First-principles data

Within r²SCAN, SrAg2InGe in Imm2 is found to have a bare Drude plasma energy of 4.56 eV, a lowest principal unscreened plasma frequency of 3.67 eV, an energy of the lowest plasmon mode of 11.03 eV, an absorptance averaged over the solar spectrum in the opaque limit of 47 %, a T_vis of a 10 nm film of 21 % and a width of the hyperbolic region of 0.11 eV.
Within r²SCAN, Sr3Ca12Al in P4/mmm is found to have a bulk modulus K of 18 GPa.
orthorhombic ZnFeF4 in Cmmm, #65 was studied in r2SCAN+U, where its energy separation to the next valence band of the same spin equals 1.72 eV.
orthorhombic Sr6MgGa2 in Immm, #71 was studied in r²SCAN, where its volume per atom equals 40.2 Å^3/atom.
orthorhombic Sr2Au6SnSi in Pmmn, #59 was studied in r²SCAN, where its volume per atom equals 23.7 Å^3/atom.
Within r²SCAN, trigonal Sc2Pd3In in P-3m1, #164 is found to have an imaginary part of the interband dielectric function at 3 eV of 7.9 and an imaginary part of the interband dielectric function at 5 eV of 12.
Within r2SCAN shifted to the HSE06 gap, CuCd2TeO6 in C2/m is found to have a computed optical absorption onset relative to E_g of 0.28 eV, a photon energy at which the direct absorption coefficient reaches 10 μm⁻¹ of 2.95 eV, an α_dir(589 nm) of 0.00 per μm and an ideal solar cell efficiency for a 0.5 μm thick absorber with direct absorption only of 5.2 %.
Within r2SCAN shifted to the HSE06 gap, Mg3B7O13S in I-4c2 is found to have a zero-frequency electronic refractive index of 1.72, a high-frequency relative permittivity of 2.97, a RI at 589 nm of 1.81, a long-wavelength refractive-index anisotropy of 0.012, an optical birefringence at 589 nm of 0.025 and a photon energy at which the direct absorption coefficient reaches 1 μm⁻¹ of 2.15 eV.
rhombohedral Sr3CaPd8 in R3m, #160 was studied in r²SCAN, where its ħω_p equals 2.88 eV, its r.m.s. Fermi speed equals 4.21 ×10⁵ m/s, its resistivity–mean free path product (ρλ) equals 29.2 ×10⁻¹⁶ Ω m², its plasma frequency along the direction where it is lowest equals 2.85 eV, its largest principal plasma frequency equals 2.90 eV and its ρλ along the most favorable axis equals 28.6 ×10⁻¹⁶ Ω m².
Within r2SCAN+rVV10, orthorhombic LiTeI4 in Cccm, #66 is found to have a wavelength of the reflectance dip of 430 nm and a R at the reflectance dip of 36 %.
Within r2SCAN+rVV10, Pb(SCN)2 in C2/c is found to have a computed E_g^dir of 2.97 eV and a computed band gap including spin-orbit coupling of 2.44 eV.
Within r²SCAN, CsSbO2 in C2/c is found to have a main component V_zz of the EFG tensor at Cs of -7.78 ×10²¹ V/m², an asymmetry parameter of the electric field gradient at Cs of 0.64, a magnitude of the Cs quadrupole coupling constant of 0.645 MHz, a frequency of the uppermost Cs NQR line of 0.132 MHz, a main component V_zz of the EFG tensor at Sb of -37.6 ×10²¹ V/m² and an asymmetry parameter of the electric field gradient at Sb of 0.57.
orthorhombic Sc5Pt6Sn in Immm, #71 was studied in r²SCAN, where its stiffness coefficient c11 equals 218 GPa, its stiffness coefficient c12 equals 123 GPa, its stiffness coefficient c13 equals 104 GPa, its stiffness coefficient c22 equals 180 GPa, its stiffness coefficient c23 equals 134 GPa and its stiffness coefficient c33 equals 193 GPa.
rhombohedral Hf2Pd3Cu3 in R32, #155 was studied in r²SCAN, where its 5d-projected electron count per Hf site in the occupied bands equals 3.1, its DOS-weighted average of E − E_F over occupied Hf 5d states equals -2.56 eV, its 4d-projected electron count per Pd site in the occupied bands equals 9.3, its DOS-weighted average of E − E_F over occupied Pd 4d states equals -3.29 eV, its 3d-projected electron count per Cu site in the occupied bands equals 9.7 and its DOS-weighted average of E − E_F over occupied Cu 3d states equals -3.01 eV.
Within r2SCAN+rVV10, monoclinic Y6AsP2Te3 in C2/m, #12 is found to have an Y–P nearest-neighbor distance of 2.80 Å, an Y–As nearest-neighbor distance of 2.85 Å and an Y–Te nearest-neighbor distance of 3.10 Å.
HfFe4B4 in P42/nmc was studied in r²SCAN, where its volume per atom equals 9.2 Å^3/atom.